{"formula": "interstitial O near the interface of SiO2 on the polar faces of GaN", "case": "6.2 Å into the amorphous SiO2 from interface 1, the Ga face, (0001), of GaN against SiO2, bonded to 1 O + 1 Si at charge +1, bonded to 1 Ga + 1 Si at charge -2", "xc": "HSE06", "remark": "one site in one model; its depth differs with its charge; this method missed its lab check", "isotropic O-17 hyperfine coupling of the atom with the most spin (charge state -1) [MHz]": -46.3}